* amorphous InGaZnO$_4$ quenched at 3 K/ps, O atom (bonded to 1 In, 1 Ga and 1 Zn at 1.80 to 2.06 Å), quenched sample no. 5, free of defects: DFT (r2SCAN) (remark: such values missed their lab check; a learned potential made the glass) quadrupole coupling C_Q of ¹⁷O 4.53 MHz, field-gradient asymmetry η 0.65
* amorphous Ga-Zn oxide (Ga:Zn = 1:1), O atom (neighbours Ga at 1.91 Å (which has 4 O), Zn at 1.96 Å (3 O), Zn at 2.07 Å (4 O), Zn at 2.14 Å (4 O); 3.06 Å from the defect) at an O vacancy holding one H (charge -1; as H on metal; the missing O was bonded to 1 Ga and 3 Zn; nearest metals Ga at 1.5 Å, Zn at 1.7 Å, Zn at 1.8 Å, Zn at 2.0 Å and Ga at 3.3 Å): HSE06 on r2SCAN geometries (remark: such values missed their lab check; a learned potential made the glass; metals trap two of the electrons, and in HSE06 such forms are almost never as stable as charge +1) quadrupole coupling C_Q of ¹⁷O 1.81 MHz, field-gradient asymmetry η 0.36